[HSE06-D3(BJ)//r²SCAN+rVV10] GaN(112̄0) (clean surface), reaction GeH4(g) → GeH3* + H* (dissociative adsorption; GeH3 goes to the Ga atom and H to the N atom) at two bonded surface atoms (bare Ga and bare N), periodic cell with a 1.14 nm² cross section (remark: r2SCAN+rVV10 missed its lab check on barriers): barrier height ΔE‡ referenced to the adsorbed reactant state = 0.75 eV, transition-state energy relative to the separated reactants = 0.12 eV, activation barrier for the reverse reaction = 2.01 eV, overall energy barrier (largest rise from any state to a subsequent one) = 0.75 eV